Calculated properties

At the HSE06 level, As on In's site in zinc-blende InP [F-43m] (charge +1, spin 1/2, about Td symmetry, nucleus: In with 4 P at 2.56 Å, 4.97 Å from the atom with the most spin, mean of 12 alike) (remark: the isotropic part lacks core polarization) shows a ¹¹⁵In isotropic hyperfine constant of -3.92 MHz and an anisotropic ¹¹⁵In hyperfine interaction constant b (A∥ = a + 2b) of -0.12 MHz. According to PBEsol on HSE06 geometries, the Ga_In–F_i center in bixbyite In2O3 (charge 0, spin 1/2, on the In site with 6 O at a mean 2.18 Å, about C1 symmetry, nucleus: In with 1 F at 2.14 Å and 6 O at 2.15 to 2.27 Å, 2.24 Å from the atom with the most spin) (remark: the isotropic part lacks core polarization) has a ¹¹⁵In isotropic hyperfine constant of -57.2 MHz and an anisotropic ¹¹⁵In hyperfine interaction constant b (A∥ = a + 2b) of -0.89 MHz.